DFT results

- amorphous HfO2 with 6.7 OH per nm², reaction O-H* + Y(MeCp)3 → O-Y(MeCp)2* + MeCpH (Y(MeCp)3 = tris(methylcyclopentadienyl)yttrium) at a full inhibitor layer of (dimethylamino)trimethylsilane (bound by SiMe3(NMe2) + H* → SiC3H9* + C2H7N; 2.5 per nm²), less one molecule per cell,, 1.19 nm² cell: r2SCAN+rVV10 (remark: not checked against measurements; one patch of a glass that a learned potential made) ΔE$_{TS}$ (vs. separated reactants) 0.27 eV, activation barrier relative to the adsorbed state 1.37 eV, ΔE‡ shift of the TS level by the inhibitor (inhibited − uninhibited, best site on each) 1.26 eV, reaction energy from the separated reactants to the adsorbed products -0.27 eV, reaction energy from the separated reactants to the separated products -0.86 eV